With GGA-PBEsol, we obtain for a neutral interstitial N atom in Ba2Ge3Mg6 [No. 157] (supercell of 33 atoms) a density of states within about 0.4 eV of the Fermi level of 0.374 states/eV per atom.

With GGA-PBEsol, we obtain for the (100) face of Al2BaS4 [No. 125] (7.7-Å-thick slab) an electron affinity of 2.75 eV.

Calculations on Hf substituting for Ti in C2SiTi [No. 26] (1 of 8 replaced) with HSE06 yield a calculated widest gap near the Fermi level of 1.322 eV and a calculated gap between filled and empty levels of 1.322 eV.

Calculations on Sb substituting for S (site 2 of 3) in Mo3S6Se2V [No. 187] (1 of 18 replaced) with PET-OMat-S (machine-learned potential) (remark: doubtful: it includes the strain energy of another functional's geometry) yield a substitution energy of 1.81 eV.

Calculations on BaGe3Ni [No. 42] with GGA-PBEsol yield a calculated band gap of 0.00 eV.

With HSE12, we obtain for the (010) face of Cd3S2Se [No. 43] (18.8-Å-thick slab) a calculated band gap of 2.45 eV.

Calculations on CoRu5W2 [No. 38] with GGA-PBEsol yield a density of states within about 0.4 eV of the Fermi level of 0.917 states/eV per atom.

With MACE-MPA-0 (machine-learned potential), we obtain for Cd2Mg6S9Te3Zn4 [No. 6] a volume of 25.2 Å³/atom.

With MACE-MPA-0 (machine-learned potential), we obtain for neutral antisite Ta on the Eu sublattice in EuO6Ta2 [No. 123] (vs. pure elements, 36 atoms/cell) a defect formation energy of 6.90 eV.

With WC, we obtain for K substituting for Ba (site 2 of 2) in Ba3Fe2O9Zr [No. 164] (1 of 9 replaced) (remark: doubtful: the cells may differ in a second way, such as a distortion that only some of them made, so their differences needn't come from the stated change) a calculated widest gap near the Fermi level of 0.303 eV and a calculated gap between filled and empty levels of 0.303 eV.

Calculations on Ni5PdPt2 [No. 160] with PBEsol+DMFT yield a largest lasting moment of a d shell in the paramagnet of 0.543 μB and a largest instantaneous moment of a d shell of 1.062 μB.

With HSE06, we obtain for Al substituting for Be in BeNaP [No. 187] (1 of 12 replaced) a calculated widest gap near the Fermi level of 1.028 eV and a calculated gap between filled and empty levels of 0.000 eV.

Calculations on the (001) face of SbSc2Se [No. 62] (20.2-Å-thick slab) with r²SCAN-L yield a density of states within about 0.2 eV of the Fermi level of 0.769 states/eV per atom.

Calculations on GeHoTi [No. 129] with mBEEF yield a net moment of 1.59 μB/atom.

With HSE06, we obtain for the (100) face of Cu3Pt [No. 139] (5.6-Å-thick slab) a work function of 4.66 eV.

Calculations on Hg substituting for Tl (site 1 of 2) in Br4InRbTl2 [No. 10] (1 of 8 replaced) with r²SCAN (remark: doubtful: a missing or small moment may come from starting with too little spin, or none) yield a substitution energy of 1.58 eV.

Calculations on Mg substituting for Ti in La3Sb5Ti [No. 193] (1 of 4 replaced) with GGA-PBEsol yield a substitution energy of 0.88 eV.

With GGA-PBEsol, we obtain for the (11-20) face of MgO3Zn2 [No. 164] (7.5-Å-thick slab) an ionization energy of 4.80 eV.

Calculations on AlBa3InO6 [No. 63] with LDA yield a calculated band gap of 1.02 eV.

Calculations on Ge2Mg2Se2STe [Cm] with r²SCAN yield a volume of 22.9 Å³/atom.

With HSE06, we obtain for L12 Cu3Pd [No. 221] a density of states within about 0.4 eV of the Fermi level of 0.247 states/eV per atom.

Calculations on S7SeZr4 [No. 8] with GW (G₀W₀@PBEsol) yield a calculated smallest direct gap of 1.662 eV.

With HISS, we obtain for Br2I4Rb2Tc [No. 12] a density of states within about 0.2 eV of the Fermi level of 0.505 states/eV per atom.

Calculations on As12Be3Ge5SiZn3 [No. 5] with r²SCAN yield a calculated band gap of 0.93 eV.